Simulation summary

* scandium iridium boride (Sc2Ir6B) (Fm-3m): DFT (r2SCAN) theoretical E_gap 0.0 eV
* ZrTa6B4C5 (R-3m): a learned potential, at 300 K with vibrations, on a structure that the potential relaxed and DFT didn't vibrationally corrected equilibrium volume at 300 K (machine learning interatomic potential) 10.56 Å³/atom
* zinc hafnium sulfide (ZnHfS3) (P3m1): r2SCAN+rVV10 magnetic moment per atom 0.0 μ_B/atom
* gadolinium yttrium zirconium nitride (GdYZr3N5) (R3m): DFT (r2SCAN) (remark: the magnetic order is undecided) maximum local magnetic moment 6.91 μB, saturation magnetisation μ_0M_s 0.63 T, unsigned degree of spin polarisation at E_F 1 %, ferromagnetic stabilization energy relative to the lowest competing magnetic order 2 meV per magnetic atom
* LiV3S6 (P-1): DFT (r2SCAN) magnetic moment per atom 0.0 μ_B/atom
* Sr2MnSF4 (P63/mmc): r2SCAN+U magnetic moment per atom 0.0 μ_B/atom
* lithium nickel fluoride (Li2NiF5) (P2/m): r2SCAN+U formation energy per atom -2.5 eV/atom
* ThHfO4 (I41/amd): DFT (r2SCAN) formation energy per atom -3.7 eV/atom
* CsLiGeF6 (Imma): DFT (r2SCAN) magnetic moment per atom 0.0 μ_B/atom
* Ni3S4 (Fd-3m): DFT (r2SCAN) G 51.3 GPa, Young's modulus of elasticity 132 GPa
* barium niobium fluoride (BaNbF7) (P21/m): DFT (r2SCAN) volumetric mass density 4.61 g/cm^3, cohesive energy 5.37 eV/atom
* barium magnesium fluoride (Cmcm): DFT (r2SCAN) magnetic moment per atom 0.0 μ_B/atom